DFT results

Compound  Theory  Result
hexagonal ScB₂(0001)/4H SiC(0001)B, coincidence cell 3  r2SCAN+rVV10  smallest cross-interface atomic separation 2.38 Å; interfacial dipole -1.34 eV
fcc Ni(111)/cubic NaBr(100)  r2SCAN+rVV10  smallest cross-interface atomic separation 2.67 Å; interfacial dipole 1.63 eV
fluorite-type NiSi₂(110)/triclinic In₄Sn₃O₁₂(001), coincidence cell 2  r2SCAN+rVV10  smallest cross-interface atomic separation 1.65 Å; interfacial dipole -0.429 eV
Fm-3m Al(111) on P63/mmc Sc2O2S(0001)  r2SCAN+rVV10  smallest cross-interface atomic separation 1.90 Å; interfacial dipole 0.924 eV
rhombohedral Ti₈C₅(0001)/orthorhombic AlGaN₂(010) [wurtzite (10-10)]  r2SCAN+rVV10  smallest cross-interface atomic separation 2.03 Å; interfacial dipole 0.653 eV
cubic LaPb₃(111)/hexagonal K₃Sb(10-10), coincidence cell 2  r2SCAN+rVV10  smallest cross-interface atomic separation 3.29 Å; interfacial dipole 1.88 eV
P4132 Ta3Al2C(100) on P42/mnm SnO2(100), fit 2  r2SCAN+rVV10  smallest cross-interface atomic separation 1.76 Å; interfacial dipole -1.84 eV
trigonal SiO₂(01-11)/trigonal GeO₂(10-11)  r2SCAN+rVV10  smallest cross-interface atomic separation 1.62 Å